First-principles data

Compound  Symmetry  System  Method  Remark  Result
ZnInGaO4  R3m  Er on Ga's site, ordered model, neutral, 1e20 defects/cm³  HSE06 (partly with r2SCAN force constants) + T-matrix and Boltzmann transport  the same calculation in r2SCAN missed its lab check; the real, disordered material conducts heat much less well  avg. phonon-defect relaxation rate 1/τ_def (f = 0.5 THz) 0.014 ns⁻¹; avg. phonon-defect relaxation rate 1/τ_def (f = 1 THz) 0.28 ns⁻¹; avg. phonon-defect relaxation rate 1/τ_def (f = 1.5 THz) 2.3 ns⁻¹; avg. phonon-defect relaxation rate 1/τ_def (f = 2 THz) 16 ns⁻¹; avg. phonon-defect relaxation rate 1/τ_def (f = 3 THz) 54 ns⁻¹; avg. phonon-defect relaxation rate 1/τ_def (f = 4 THz) 36 ns⁻¹
α-quartz SiO2  -  H at an interstitial site, charge 0, spin 1/2, about C2 symmetry, nucleus: O with 2 Si at 1.61 to 1.62 Å, 2.42 Å from the atom with the most spin, mean of 2 alike  HSE06  this charge is never the stable one  Np↑ − Np↓ in the atom's PAW sphere 0.020 electrons